[DFT (LDA)] TiTaAl4 (P2/m): electronic DOS in a window of about ±0.4 eV centered on the Fermi energy = 0.424 states/eV per atom